Relaxed structures from a DFT study of interstitial H near the interface of HfO2/SiO2 on Si(110)

They can include metastable forms and reference structures, such as a clean host or a free molecule. Learned potentials proposed many of the starting structures, and made any amorphous part.

A periodic cell (H9Hf68O260Si244, charge -1), relaxed in HSE06:
581
Lattice="10.8885 11.549 0 -10.8885 11.549 0 -0.6497 0.8591 35.8661" pbc="T T T"
Si 2.402 5.857 0.185
Si 2.4 17.405 0.188
Si -2.868 6 0.296
Si 1.176 7.909 0.332
Si -4.176 7.975 0.273
Si 6.715 7.975 0.272
Si -8.342 9.861 0.257
Si 2.547 9.861 0.258
Si -2.984 10.038 0.344
Si 7.905 10.038 0.346
Si -2.867 17.547 0.299
Si 1.175 19.458 0.331
Si -4.123 15.511 0.365
Si 6.765 15.511 0.365
Si 1.114 3.943 0.549
Si -4.387 11.93 0.529
Si 6.501 11.929 0.532
Si -2.779 13.598 0.529
Si 8.108 13.598 0.53
Si -8.297 13.687 0.477
Si 2.59 13.685 0.479
Si -9.652 11.776 0.568
Si 1.236 11.773 0.569
Si 1.113 15.491 0.552
Si 3.929 5.964 2.084
Si 3.928 17.513 2.091
Si -5.583 7.908 2.192
Si 5.307 7.908 2.19
Si -7 9.799 2.229
Si 3.889 9.797 2.23
Si -1.55 5.98 2.284
Si -0.167 7.918 2.292
Si -1.559 9.854 2.271
Si -5.536 15.617 2.28
Si 5.352 15.617 2.282
Si -1.549 17.529 2.286
Si -0.167 19.467 2.292
Si -1.557 21.404 2.273
Si -1.448 2.099 2.428
Si -5.708 11.755 2.402
Si 5.181 11.754 2.406
Si -1.448 13.647 2.429
Si -6.956 13.728 2.385
Si 3.933 13.726 2.386
Si -0.119 0.172 2.457
Si -0.193 4.057 2.452
Si -0.12 11.719 2.458
Si -0.193 15.605 2.455
Si 2.592 5.989 4.108
Si 2.591 17.537 4.118
Si -2.882 5.997 4.214
Si -4.271 7.894 4.167
Si 1.189 7.892 4.213
Si 6.618 7.896 4.165
Si -8.321 9.795 4.201
Si -2.895 9.81 4.209
Si 2.569 9.793 4.203
Si 7.995 9.81 4.211
Si -4.248 11.736 4.24
Si 6.641 11.734 4.244
Si -4.228 15.622 4.229
Si 6.66 15.622 4.231
Si -2.882 17.546 4.215
Si 1.19 19.442 4.213
Si 1.207 4.092 4.309
Si -9.64 11.736 4.309
Si 1.249 11.733 4.31
Si -8.347 13.71 4.272
Si -2.904 13.669 4.263
Si 2.542 13.707 4.273
Si 7.983 13.669 4.262
Si 1.208 15.638 4.312
Si -1.529 5.989 6.139
Si 3.914 5.981 6.082
Si -5.61 7.892 6.1
Si 5.28 7.893 6.098
Si -6.953 9.815 6.126
Si -1.531 9.81 6.139
Si 3.933 9.814 6.132
Si 5.279 11.747 6.146
Si -5.611 11.752 6.141
Si -5.602 15.615 6.133
Si 5.285 15.612 6.135
Si -1.53 17.537 6.141
Si 3.914 17.528 6.095
Si -0.151 19.443 6.15
Si -1.529 21.361 6.143
Si -1.523 2.132 6.178
Si -0.166 4.069 6.22
Si -0.149 7.895 6.153
Si -0.168 11.741 6.162
Si 10.72 11.744 6.161
Si -6.954 13.69 6.157
Si -1.52 13.677 6.18
Si 3.935 13.684 6.158
Si -0.167 15.617 6.22
Si -2.899 5.986 8.041
Si 2.583 5.968 8.047
Si -4.279 7.891 8.03
Si 6.609 7.893 8.029
Si 1.22 11.744 8.034
Si -9.659 11.752 8.024
Si -2.902 17.534 8.04
Si 1.21 4.058 8.136
Si 1.23 7.902 8.062
Si -8.309 9.826 8.059
Si -2.917 9.813 8.054
Si 2.581 9.824 8.07
Si 7.976 9.81 8.059
Si -4.258 11.758 8.054
Si 6.631 11.753 8.062
Si -8.315 13.689 8.074
Si -2.888 13.683 8.104
Si 2.57 13.678 8.071
Si 7.999 13.68 8.104
Si -4.25 15.601 8.058
Si 1.209 15.597 8.137
Si 6.637 15.602 8.059
Si 2.574 17.514 8.062
Si 1.227 19.454 8.058
Si -1.467 6.004 9.897
Si -5.65 7.888 9.947
Si 5.251 7.879 9.95
Si -0.202 11.74 9.871
Si -1.475 17.542 9.9
Si -0.186 23.286 9.861
Si -1.477 2.133 10.006
Si 3.915 5.925 10
Si -0.127 7.922 9.976
Si -6.981 9.832 10.019
Si -1.531 9.815 9.955
Si 3.908 9.818 10.034
Si 5.262 11.748 9.97
Si -5.633 11.764 9.956
Si -7.003 13.698 10.026
Si -1.502 13.684 10.027
Si 3.888 13.681 10.019
Si -5.582 15.582 9.992
Si 5.298 15.574 9.995
Si 3.91 17.481 10.025
Si -0.143 19.468 9.96
Si -1.529 21.376 9.964
Si -0.153 4.079 10.071
Si -0.163 15.621 10.063
Si -9.76 11.745 11.744
Si 1.124 11.721 11.747
Si -2.814 5.998 11.771
Si -4.195 7.881 11.772
Si 6.721 7.881 11.766
Si -4.218 11.775 11.811
Si 6.673 11.775 11.834
Si 2.362 13.714 11.847
Si -4.116 15.601 11.846
Si 6.849 15.572 11.785
Si -2.815 17.533 11.776
Si 1.262 7.839 11.877
Si -2.871 9.832 11.895
Si 8.034 9.828 11.916
Si -8.511 13.726 11.87
Si 1.241 19.42 11.865
Si 2.618 5.946 11.975
Si -8.374 9.849 11.953
Si 2.52 9.83 11.975
Si -2.828 13.644 11.98
Si 8.107 13.611 11.963
Si 2.536 17.488 11.978
Si 1.063 4.1 12.107
Si 1.024 15.615 12.12
Si 5.371 15.658 13.513
Si 5.389 7.961 13.645
Si -5.721 11.995 13.556
Si 5.155 11.986 13.58
Si -7.007 13.921 13.59
Si 3.843 13.896 13.584
Si -5.616 15.819 13.578
Si -5.52 8.016 13.671
Si -6.791 9.943 13.718
Si 4.138 9.907 13.714
Si -0.159 11.707 13.676
Si -0.134 23.259 13.686
Si -1.627 5.984 13.771
Si -0.118 7.783 13.751
Si -1.431 9.689 13.789
Si -1.618 17.539 13.777
Si 4.067 17.559 13.785
Si -0.091 19.33 13.764
Si -1.404 21.241 13.818
Si -1.661 1.905 14.09
Si -0.436 3.998 14.119
Si 3.802 6.204 14.058
Si -1.691 13.446 14.095
Si -0.463 15.535 14.136
H 2.766 7.226 14.466
O 1.192 11.834 14.664
O -9.669 11.854 14.67
H -4.968 12.204 14.794
H 5.89 12.244 14.821
H -2.62 6.187 14.864
O 6.379 8.345 14.92
H -2.6 17.752 14.876
O -4.571 8.338 14.975
O 3.298 14.333 15.114
O 0.644 7.828 15.226
O -2.171 9.346 15.231
O -7.509 14.202 15.169
O -5.206 15.465 15.197
O 5.633 15.516 15.183
O 0.814 19.351 15.171
O -7.05 9.739 15.346
O 3.506 17.027 15.276
O -2.129 20.902 15.268
O 3.914 9.744 15.353
O -2.638 13.016 15.406
O 8.258 13.034 15.39
O 3.509 5.321 15.485
O 0.229 4.235 15.642
O 0.22 15.768 15.652
Si 4.11 15.585 15.826
Si -3.627 9.233 15.922
Si 7.272 9.237 15.902
Si -6.698 15.451 15.898
O -4.048 10.789 16.135
O 6.855 10.799 16.102
Si -9.644 11.531 16.237
Si 1.223 11.54 16.236
O 0.37 10.185 16.437
O 0.42 21.698 16.384
Si 0.913 20.168 16.549
Si 0.859 8.649 16.574
Si -3.27 12.133 16.631
Si 7.624 12.142 16.609
Si -7.456 9.906 16.875
Si 3.428 9.907 16.852
O -8.21 11.339 16.941
O 2.673 11.343 16.904
O -10.386 12.692 17.017
O 0.516 12.736 16.996
O 2.384 8.687 17.111
Si -0.134 4.503 17.178
Si -0.155 16.043 17.185
O 2.412 20.216 17.156
O -3.681 8.489 17.343
O 7.178 8.505 17.331
O -1.487 5.387 17.357
O 4.049 15.475 17.418
O -1.509 16.925 17.351
O -4.348 12.963 17.54
O 6.545 12.976 17.515
O -6.709 15.281 17.491
O -2.098 11.656 17.649
O 8.789 11.663 17.634
O -0.05 8.045 17.735
O -0.05 19.568 17.672
O -0.466 3.169 18.025
O 1.048 5.252 17.994
O -0.486 14.718 18.046
O 1.034 16.798 17.988
O -6.376 9.902 18.082
O 4.487 9.906 18.081
Si 0.475 1.929 18.398
Si 0.477 13.488 18.395
O -3.829 5.886 18.649
O -3.849 17.439 18.641
Si -2.239 5.754 18.713
Si -2.261 17.304 18.704
O -8.959 13.855 19.019
O 1.931 13.878 19.008
Si -4.368 13.35 19.117
Si 6.522 13.357 19.095
O -1.915 18.882 19.146
Hf -4.043 19.493 19.149
O -1.905 7.325 19.187
Hf -4.024 7.941 19.168
Si -0.414 19.549 19.22
Si -0.406 7.998 19.278
O 7.309 14.721 19.341
Hf 3.653 15.27 19.329
O -3.588 14.72 19.353
Hf -7.235 15.244 19.359
Hf -1.756 11.136 19.494
Hf 9.121 11.138 19.48
O -0.113 1.018 19.64
Si 1.247 5.532 19.595
Si -6.66 9.485 19.641
Si 4.209 9.483 19.636
O -0.093 12.56 19.632
Si 1.234 17.088 19.589
O -6.106 7.911 19.668
O 4.767 7.911 19.661
O 5.015 13.612 19.74
O 2.834 5.562 19.816
O -5.866 13.583 19.791
O 2.82 17.114 19.816
O -3.162 9.625 19.88
O 7.711 9.628 19.865
O 0.584 6.965 20.015
O -0.509 9.436 20.01
O -3.604 12.168 19.975
O 7.267 12.168 19.959
O 0.575 18.53 19.979
O -0.518 20.985 19.958
O -1.888 4.979 20.091
O -8.147 9.799 20.133
O 2.723 9.796 20.131
O -1.906 16.547 20.09
O 0.581 4.358 20.478
O 0.562 15.926 20.48
O -5.878 16.326 20.524
O 5.017 16.34 20.496
Hf -3.894 4.558 20.72
O -5.644 10.14 20.71
O 5.225 10.138 20.707
Hf -3.903 16.105 20.729
O -4.186 6.725 21.016
O -4.201 18.275 21.009
Hf -9.276 13.001 21.069
Hf 1.615 13.017 21.064
O -7.887 14.478 21.145
O 3.006 14.5 21.123
Hf 4.484 6.644 21.407
Hf 4.497 18.197 21.416
O -1.848 11.295 21.538
O 9.03 11.286 21.524
Hf -3.969 10.764 21.59
Hf 6.908 10.759 21.574
O -7.718 12.019 21.808
O 3.176 12.033 21.785
Hf -0.789 4.644 21.922
Hf -0.801 16.233 21.925
O 3.086 7.968 22.025
O -10.171 11.193 21.984
O 0.726 11.209 21.993
Hf -6.289 13.637 21.98
Hf 4.595 13.651 21.964
O 3.096 19.517 22.028
O -1.341 7.467 22.115
Hf -8.403 9.993 22.14
Hf 2.484 10 22.137
O -4.498 14.61 22.072
O 6.39 14.616 22.06
O -1.351 18.991 22.101
Hf -0.895 9.447 22.248
Hf -0.903 20.977 22.221
O -2.806 5.03 22.516
O -2.825 16.583 22.525
O -3.098 9.22 22.606
O -5.227 11.994 22.634
O 5.662 12.005 22.62
O -3.106 20.758 22.577
O -1.449 2.869 22.698
O -1.438 14.45 22.707
O 1.005 2.153 22.82
O 3.391 5.582 22.792
Hf -3.15 7.125 22.809
O 1.018 13.711 22.819
O 3.403 17.131 22.79
Hf -3.168 18.677 22.805
O 0.944 20.327 22.935
O 0.509 5.551 22.988
O 0.951 8.791 22.953
O 0.521 17.106 22.99
O -5.28 7.398 23.105
O 5.597 7.396 23.103
Hf -0.749 12.441 23.237
Hf 10.133 12.419 23.233
Hf 1.777 6.979 23.446
Hf 1.785 18.529 23.449
O -7.136 14.44 23.726
O 3.759 14.441 23.712
O -7.107 10.013 23.765
O 3.785 10.021 23.756
Hf 7.574 14.447 23.751
Hf -3.311 14.46 23.754
O -1.089 10.513 23.908
O -2.654 12.54 23.884
O 8.233 12.522 23.895
O -1.105 22.031 23.884
O -4.919 16.233 24.459
O 5.977 16.229 24.452
Hf -6.884 16.383 24.524
Hf 4.012 16.385 24.523
Hf -6.011 8.487 24.622
Hf 4.87 8.488 24.618
O -4.614 10.12 24.646
O 6.279 10.119 24.632
Hf -5.928 11.671 24.58
Hf 4.967 11.673 24.568
Hf -8.984 13.843 24.731
Hf 1.914 13.847 24.73
O -2.56 6.702 24.752
O 3.323 7.115 24.833
O -4.838 13.413 24.809
O 6.05 13.416 24.802
O -2.565 18.276 24.753
O 3.332 18.656 24.836
O -10.694 12.689 25.006
O 0.198 12.716 25.009
O 2.082 4.275 25.266
O -7.766 12.324 25.257
O 3.131 12.326 25.253
O 2.091 15.827 25.263
O 0.685 6.799 25.36
Hf -2.619 10.537 25.411
Hf 8.274 10.534 25.408
O 0.687 18.352 25.364
O -2.943 3.512 25.648
O -2.947 15.072 25.656
Hf -3.747 5.438 26.013
O -5.026 7.082 26.003
O -1.231 9.179 25.981
Hf -3.749 16.999 26.015
O -5.034 18.636 26.002
O -1.198 20.751 25.996
Hf -1.098 7.31 26.115
Hf -1.094 18.876 26.115
O -1.983 12.017 26.47
O 8.894 12.016 26.476
O -6.391 9.222 26.596
O 4.495 9.229 26.593
O -5.657 11.803 26.64
O 5.247 11.803 26.631
O 3.887 5.413 26.652
Hf -4.454 13.9 26.747
Hf 6.442 13.885 26.745
O 3.897 16.956 26.653
Hf 1.751 5.675 26.799
Hf 1.757 17.224 26.799
O -9.293 13.601 26.882
O 1.607 13.604 26.885
Hf -10.988 12.07 27.048
Hf -0.093 12.079 27.047
O -3.533 9.878 27.094
O 7.357 9.854 27.078
O -6.485 14.114 27.211
O 4.409 14.108 27.21
O -2.31 6.126 27.329
O -2.305 17.683 27.325
O -9.156 10.835 27.376
O 1.732 10.836 27.372
Hf 3.25 12.35 27.408
Hf -7.645 12.352 27.412
O -4.664 15.828 27.414
O 6.233 15.813 27.413
Hf -6.435 7.333 27.461
Hf 4.447 7.339 27.459
O 0.14 4.68 27.572
O 2.434 7.542 27.606
O 0.148 16.23 27.573
O 2.44 19.086 27.608
Hf -5.19 10.208 27.917
Hf 5.707 10.206 27.91
O -0.138 7.423 27.983
O -0.135 18.974 27.984
Hf 1.112 9.041 28.271
Hf 1.116 20.588 28.272
Hf -6.496 15.741 28.428
Hf 4.402 15.734 28.427
O -0.427 1.763 28.477
O 2.453 4.558 28.472
O -0.496 10.462 28.483
O -4.054 13.167 28.506
O 6.832 13.16 28.51
O -0.421 13.317 28.477
O 2.462 16.105 28.472
O -0.492 22.008 28.49
Hf 1.032 3.051 28.698
Hf 1.041 14.601 28.701
O -5.557 8.502 28.938
O 5.331 8.506 28.934
Hf -1.123 5.68 28.984
O -6.611 11.439 29.017
O 4.285 11.437 29.011
Hf -1.119 17.23 28.98
O -5.997 17.619 29.032
O 4.905 17.611 29.031
O -8.262 13.387 29.266
O 2.632 13.382 29.266
O -2.636 4.628 29.736
O -2.832 11.298 29.69
O 8.059 11.293 29.689
O -2.632 16.177 29.729
Si -1.363 10.655 29.849
Si -1.36 22.202 29.854
Si -3.575 12.707 29.965
Si 7.315 12.702 29.969
O 0.188 4.343 30.135
O 1.743 8.962 30.074
O 0.194 15.896 30.134
O 1.747 20.507 30.074
O -6.213 14.85 30.324
O 4.68 14.843 30.326
O -1.64 9.189 30.367
O -1.636 20.738 30.377
O -1.165 6.751 30.646
Hf -5.53 7.227 30.637
Hf 5.355 7.232 30.635
Hf -6.789 12.694 30.59
Hf 4.103 12.687 30.588
O 8.331 13.748 30.632
O -2.558 13.75 30.631
O -1.167 18.299 30.644
O -0.452 11.502 30.871
O -4.864 12.462 30.897
O 6.027 12.454 30.902
O -0.451 23.053 30.875
O -3.668 7.584 31.027
O -3.67 19.134 31.022
Si -2.719 3.746 31.076
Si -2.718 15.299 31.071
Si -2.106 7.917 31.215
Si -2.107 19.462 31.216
O -6.899 8.394 31.385
O 3.986 8.4 31.383
Si 2.394 8.492 31.496
Si 2.397 20.039 31.497
O 0.427 13.875 31.647
O 0.429 2.325 31.653
Si 0.05 3.905 31.707
Si 0.051 15.456 31.706
Si -5.697 15.603 31.72
Si 5.192 15.597 31.722
O 4.84 17.145 31.705
O -6.05 17.15 31.705
O 1.79 7.05 31.913
O -4.1 15.458 31.878
O 6.788 15.452 31.885
O 1.792 18.598 31.917
O -1.501 4.087 32.111
O -7.591 11.784 32.129
O 3.298 11.779 32.127
Si -11.104 12.456 32.139
Si -0.216 12.456 32.135
O -1.5 15.639 32.108
O 1.101 4.67 32.66
O 1.991 9.522 32.658
O 1.102 16.217 32.662
O 1.996 21.071 32.657
O -1.908 8.325 32.767
O -6.459 14.667 32.826
O 4.428 14.664 32.829
O -1.914 19.865 32.77
O -1.599 12.662 32.938
O 9.288 12.662 32.94
Si -8.603 11.032 33.142
Si 2.284 11.032 33.141
O -10.019 11.795 33.117
O 0.87 11.798 33.112
Si 1.285 6.205 33.182
Si 1.287 17.751 33.185
O -0.183 6.625 33.671
O -0.181 18.172 33.673
Si -1.311 7.678 34.096
Si -1.311 19.223 34.098
O 2.269 6.419 34.472
Si -1.921 12.7 34.513
Si 8.967 12.702 34.515
Si -6.525 14.618 34.456
Si 4.362 14.616 34.459
O 2.27 17.966 34.476
O -8.14 10.933 34.703
O 2.746 10.934 34.702
O -2.468 6.887 34.897
H -5.723 8.802 34.945
H 5.17 8.802 34.942
O -2.712 11.335 34.903
O 8.179 11.336 34.906
O -2.734 14.042 34.935
O 8.151 14.042 34.935
O -8.066 14.625 34.939
O 2.821 14.624 34.941
O -2.463 18.43 34.902
O -0.628 8.829 35.005
O 5.044 13.249 35.009
O -5.843 13.25 35.005
O -5.761 15.964 34.958
O 5.125 15.963 34.96
O -0.628 20.376 35.004
O -0.504 1.251 35.239
O -0.504 12.794 35.239
H -0.477 4.628 35.276
H -0.478 16.176 35.279
